DFT results

Crystal & Symmetry & System & Method & Change in volume [%] \\
\hline
ordered Ga$_{0.5}$Al$_{0.5}$N & No. 166 & at a pressure of 12 GPa & PBEsol & -4.313 \\
GeBiSbS$_{4}$ & No. 119 & at a pressure of 8 GPa & PBEsol & -9.598 \\
theta-Ni$_{2}$Si & - & at a pressure of 10 GPa & PBEsol & -3.983 \\
matlockite (PbFCl) & No. 129 & at a pressure of 4 GPa & PBEsol & -5.694 \\
YInAlN3 & P4mm & at 3 GPa & PBEsol & -1.635 \\
WTi$_{3}$Se$_{5}$Te$_{3}$ & No. 156 & at a pressure of 0.5 GPa & rVV10 & -1.339 \\
Sn2ZnO3 & P4/nmm & at 2 GPa & r2SCAN+D3(BJ) & -4.166 \\
PtSTe & No. 156 & at a pressure of 0.5 GPa & r2SCAN+D3(BJ) & -0.967 \\
SnZnO2 & P4mm & at 1 GPa & r2SCAN+D3(BJ) & -3.228 \\
Y$_{2}$InGaS$_{6}$ & No. 187 & at a pressure of 4.5 GPa & r2SCAN & -5.037 \\
WNb$_{2}$C$_{3}$ & No. 164 & at a pressure of 5 GPa & PBE & -1.498 \\
Li$_{2}$Sn$_{2}$C$_{3}$ & No. 160 & at a pressure of 2 GPa & PBEsol & -2.054 \\
Pb2Cd3ZnSe6 & P4/mmm & at 1.5 GPa & r2SCAN & -2.373 \\
CsVMo$_{2}$O$_{8}$ & No. 164 & at a pressure of 4 GPa & PBEsol & -10.18 \\
Sb$_{2}$S$_{2}$Te & No. 139 & at a pressure of 1.5 GPa & r2SCAN & -2.794 \\
In$_{4}$GaAl$_{2}$P$_{7}$ & No. 160 & at a pressure of 2 GPa & PBEsol & -2.535 \\
PbMgSeTe & No. 156 & at a pressure of 4.5 GPa & PBEsol & -11.14 \\
Pt8Bi2Te & P4/mmm & at 1.5 GPa & PBEsol & -0.848 \\
ordered InSe$_{0.75}$S$_{0.25}$ & No. 160 & at a pressure of 1 GPa & PBE+D3(BJ) & -3.119 \\
InBNAs & P3m1 & at 0.5 GPa & rev-vdW-DF2 & -1.041 \\
MgSnN2 & P3m1 & at 12 GPa & PBEsol & -7.855 \\
Cs$_{2}$FI & No. 166 & at a pressure of 1.5 GPa & PBE & -9.206 \\
Pt4Au3Ag2Sn3 & P-3m1 & at 3 GPa & PBEsol & -1.977 \\
Pb2HfZrO6 & P4/mmm & at 4 GPa & PBEsol & -2.150 \\
LiMn$_{3}$Fe$_{2}$O$_{8}$ & No. 160 & at a pressure of 6 GPa & PBEsol & -2.925 \\
ordered Sn$_{1.5}$Ge$_{0.5}$C & No. 156 & at a pressure of 6 GPa & r2SCAN+rVV10 & -8.402 \\
3R-TaS$_{2}$ & - & at a pressure of 2 GPa & r2SCAN+D3(BJ) & -3.897 \\
SrTi$_{2}$GeO$_{6}$ & No. 123 & at a pressure of 4 GPa & PBEsol & -1.984 \\
HfTaMoC$_{3}$ & No. 164 & at a pressure of 10 GPa & r2SCAN & -3.001 \\
AlB2N2P & P-6m2 & at 3 GPa & PBE+D3(BJ) & -8.162 \\
Nb$_{2}$SnO$_{6}$ & No. 164 & at a pressure of 2 GPa & r2SCAN & -1.244 \\
InGaNAs & No. 160 & at a pressure of 2 GPa & PBE & -2.341 \\